Task: estimate the r2SCAN result for Ge7S2SeTe4 in R3m.
Answer: volume 25.2 Å³/atom

Task: estimate the PET-OMat-S (machine-learned potential) result for B4N3P in No. 38.
Answer: shear modulus (Hill average) 224.3 GPa, Young's modulus (Hill average) 524.4 GPa, Poisson's ratio (Hill average) 0.169, Vickers hardness (empirical estimate) 33.86 GPa, longitudinal speed of sound in a polycrystal 13.12 km/s and transverse speed of sound in a polycrystal 8.281 km/s

Task: estimate the r2SCAN+rVV10 result for FeCoPt4Ni4 in P4mm (remark: doubtful: it includes the strain energy of another functional's geometry).
Answer: formation energy -0.12 eV/atom

Task: estimate the SCAN+rVV10 result for HfTiCu3 in No. 99.
Answer: net magnetic moment 0.06 μB/atom

Q: What does PET-MAD-S 1.6 (machine-learned potential) give for MgZrPd2 in No. 194?
A: The bulk modulus is 111 GPa.

Q: What does PBEsol give for InNiF6 in No. 148 (ferromagnetic (0001) planes stacked antiferromagnetically)?
A: The density is 4.758 g/cm³ and the mean distance to the nearest neighbour is 1.892 Å.

Task: estimate the BEEF-vdW result for BaK2GeSSe3 in P1 (on the lattice of BaAg2GeSSe3).
Answer: mean electron effective mass 0.47 m_e

Q: What does PBEsol give for CuMnGaS3 in No. 1 (parallel magnetic moments)?
A: The net magnetic moment is 0.83 μB/atom.

Task: estimate the AM05 result for BaSrAgBi in F-43m (-1% biaxial strain in the (111) plane).
Answer: volume 33.7 Å³/atom

Task: estimate the PBEsol result for Ti2Mo2CN in No. 44 (biaxial ε_∥ = -1.5%, (100) plane).
Answer: density of states within about 0.2 eV of the Fermi level 0.890 states/eV per atom, energy relative to the unstrained cell 6.436 meV/atom and mean in-plane stress, positive in tension -5.135 GPa

Task: estimate the MS-B86bl result for TiV3Mn4 in C2/m.
Answer: density of states within about 0.4 eV of the Fermi level 0.484 states/eV per atom, spin polarisation near the Fermi level -25.00 % and largest spin moment on one atom 0.400 μB

Q: What does HSE06 give for GeSn6C in Amm2?
A: The computed band gap is 0.00 eV.